First-principles data

Crystal  Symmetry  Case  Theory  Remark  Added thermal resistivity at 300 K [m K/kW]
beta-trisilicon tetranitride  P6_3/m  zinc interstitial, direction-averaged, at a neutral defect density of 1e20 cm^-3  PBEsol (partly with r²SCAN force constants) + T-matrix and Boltzmann transport  the same calculation in r2SCAN missed its lab check; this method makes the pure crystal's conductivity far too high; rough, as an atom is too loosely held to be harmonic  4.4